Simulation summary

[HSE06@PBE] Cd₄Se₃S [P4̄3m], under biaxial strain of +0.5% in the (001) plane: computed minimum vertical band gap = 1.360 eV
[HSE06@PBE] SnGe₂Si₂ [Cm], ε_biax = +1.5% in the (001) plane, all other strains zero: computed minimum vertical band gap = 0.979 eV
[GGA-PBEsol] YAlN2 [Pmmn]: computed minimum vertical band gap = 0.940 eV
[GGA-PBE] InAl2N3 [Immm]: computed minimum vertical band gap = 2.395 eV
[LDA+SOC] Ge₄SSe₂Te [Pm], under biaxial strain of +1% in the (001) plane: computed minimum vertical band gap = 0.569 eV
[HSE] Zn₃SSeTe [P3m1]: computed minimum vertical band gap = 1.399 eV
[HSE06@PBE] KBiZr2O6 [P4/mmm]: computed minimum vertical band gap = 4.164 eV
[HSE06@PBE] KBiO2 [R-3m]: computed minimum vertical band gap = 2.844 eV
[HSE] GeSi₂ [Cm], ε_[001] = +1.5%, uniaxial: computed minimum vertical band gap = 1.122 eV
[B3LYP] KNbO3 [P4mm]: computed minimum vertical band gap = 4.117 eV
[optB88-vdW] TiAsCl [P3m1], ε_biax = +3% in the (0001) plane, all other strains zero: computed minimum vertical band gap = 1.049 eV
[HSE] TlScCs₂Cl₆ [Fm3̄m], under biaxial strain of +1.6% in the (001) plane: computed minimum vertical band gap = 4.674 eV